amorphous SiO₂ film surface with an areal OH density of 4.1/nm², tricarbonyl(1,3-cyclohexadiene)ruthenium adsorbed on a full inhibitor layer of acetic acid (bound by AcOH + OH* → C2H3O2* + H2O; 3.4 per nm²), less one molecule per cell,, cell footprint 1.45 nm², gas pressure set to 10 Pa / transition-state theory on HSE06-D3(BJ)//r2SCAN+rVV10 (remark: not checked against measurements; one patch of a glass that a learned potential made; the slab has a lower form; with estimated vibrations) / base-10 logarithm of the equilibrium fractional coverage of the intact adsorbate at 250 °C, without reactions -8.3